Q: What does r2SCAN+SOC give for the Mg(In) defect (site 1 of 2) in In₃Ca₂ (Fdd2) (sublattice concentration 1/18) (remark: doubtful: it includes the strain energy of another functional's geometry)?
A: The energy of substitution is 0.70 eV.

Q: What does LDA give for the Bi(Pt) defect in a sheet of PtSnHfS₆ (sublattice concentration 1/4) (remark: doubtful: it includes the strain energy of another functional's geometry)?
A: The energy of substitution is 1.30 eV.

Q: What does r2SCAN+SOC give for the Mo(Nb) defect (next to 12 Nb, 1 Pd and 1 W) in PdWNb₆ (I4/mmm) (sublattice concentration 1/24) (remark: doubtful: it includes the strain energy of another functional's geometry)?
A: The energy of substitution is -0.05 eV.

Task: estimate the AM05 result for La substituting for Hf in Hf2Cr3Si (P63/mmc) (1 in 12) (remark: doubtful: it includes the strain energy of another functional's geometry).
Answer: energy of substitution 2.47 eV

Task: estimate the GGA-PBEsol result for Ge substituting for Pb (site 4 of 4) in Pb4SnS3Se2 (Imm2) (1 in 12).
Answer: energy of substitution 0.77 eV

Task: estimate the rVV10 result for the I(Br) defect in HPbSeBr (C2/m) (sublattice concentration 1/6).
Answer: energy of substitution 0.31 eV

Q: What does SevenNet-l3i5 (machine-learned potential) give for the Zn(Si) defect (site 1 of 3) in orthorhombic BaSi₂ (Pnma) (sublattice concentration 1/32)?
A: The energy of substitution is 0.76 eV.

Q: What does r2SCAN+D3(BJ) give for the As(Se) defect (next to 1 Cd and 3 Mg) in ZnCdMgSe₃ (P3m1) (sublattice concentration 1/12)?
A: The energy of substitution is 2.87 eV.

Task: estimate the MACE-MPA-0 (machine-learned potential) result for the Rh(Cr) defect in L12-ordered Pt₃Cr (sublattice concentration 1/8).
Answer: energy of substitution 1.29 eV

Q: What does HSE give for Sb substituting for Sn (5-fold site) in SrRh2Sn2 (Cmme) (1 in 12)?
A: The energy of substitution is -0.30 eV.

Task: estimate the HSE result for Sb substituting for As (site 2 of 6) in In7PAs6 (P1) (1 in 12) (remark: doubtful: it includes the strain energy of another functional's geometry).
Answer: energy of substitution 0.46 eV

Q: What does HSE give for the Zn(Sn) defect in SnIrLa (P31m) (sublattice concentration 1/9)?
A: The energy of substitution is 1.07 eV.